| Crystal | System | Theory | Remark | Result |
|---|---|---|---|---|
| phosphorus substituting for silicon with added hydrogen close to the interface between Si4O5N2 and Si(001) | z = 7.7 Å into Si, with z = 0 at interface 1 | TASK | one site in one model; a metastable level in HSE06; its depth differs with its charge; the same calculation in HSE06 missed its lab check | transition level above valence band of Si (+2/+1) 0.17 eV |
| interstitial hydrogen near the SiO2/Si(110) heterointerface | within amorphous SiO2, 3.0 Å off interface 2, attached to 1 O in charge state q = +1, to 1 Si in charge state q = -1 | HSE06 | one site in one model; a metastable level; its rebonding leaves an atom further out short of a bond; the H stays a proton, with its electrons on the stack's own atoms; its depth differs with its charge; this method missed its lab check | transition level above valence band of Si (0/-1) 1.11 eV; transition level below conduction band of Si (0/-1) 0.02 eV; transition level above valence band of amorphous SiO2 (0/-1) 4.70 eV; transition level below conduction band of amorphous SiO2 (0/-1) 2.77 eV |